| crystal | space group | functional | remark | enthalpy of formation [eV atom⁻¹] |
|---|---|---|---|---|
| Mg4RhAg | P4/mmm | AM05 | doubtful: it includes the strain energy of another functional's geometry | -0.3 |
| rhombohedral In2Ga2NAs3 | R3m, rhombohedral | DFT-PBEsol | - | 0.0 |
| trigonal In2GaPBi2 | P3m1, trigonal | WC | doubtful: it includes the strain energy of another functional's geometry | 0.0 |
| tetragonal Ga2AlNSb2 | I-4m2, tetragonal | DFT-PBEsol | - | 0.4 |
| monoclinic Y4N2S2Se | C2/m, monoclinic | PET-OMat-S (machine-learned potential) | - | -1.9 |
| BaCaAg2Te2F2 | P4mm | DFT-PBEsol | - | -1.9 |
| hexagonal TaRhFe | P63/mmc, hexagonal | RPA@r2SCAN | - | -0.2 |
| orthorhombic WOF3 | Cmcm, orthorhombic | DFT (LDA) | doubtful: it includes the strain energy of another functional's geometry | -2.7 |
| rhombohedral BiSc3S2Te4 | R3m, rhombohedral | r2SCAN+D3(BJ)-ATM | - | -1.3 |
| tetragonal CaWS4 | I41/a, tetragonal | vdW-DF2 | - | -1.3 |
| trigonal Cd6SSe2Te3 | P3m1, trigonal | DFT (r2SCAN) | - | -0.6 |
| orthorhombic Ca4MgTe2S3 | Imm2, orthorhombic | revTPSS | doubtful: it includes the strain energy of another functional's geometry | -1.8 |